| formula | symmetry | system | functional | result |
|---|---|---|---|---|
| orthorhombic LaYCu4Si4 | Cmmm | - | HSE06 hybrid DFT | bulk modulus 113 GPa |
| MoSi2-type Au2Al | I4/mmm | (100) surface, 6.7 Å film | MVS | density of states within about 0.2 eV of the Fermi level 0.341 states/eV per atom |
| La3GeS2 | P-3m1 | Si substituting for Ge, 1 in 4 | HSE06 hybrid DFT | density of states within about 0.4 eV of the Fermi level 0.317 states/eV per atom |
| HgZn4S4Se | Imm2 | (100) surface, 3.9 Å film | HSE06 hybrid DFT | calculated band gap 2.99 eV |
| Pt2Cu | P63/mmc | (0001) surface, 19.7 Å film | MEAM (force field) | surface energy 1.28 J/m² |
| orthorhombic GeSbTe | Pnna | 2D slab, 2L | HISS | electron effective mass 0.48 electron masses |
| tetragonal WIrRhAl | I4/mmm | - | MS-PBEl | formation energy -0.67 eV per atom |
| monoclinic Pd2P2O7 | C2/c | - | HSE06 hybrid DFT | lattice constant a 13.13 Å; lattice constant b 5.466 Å; lattice constant c 8.025 Å |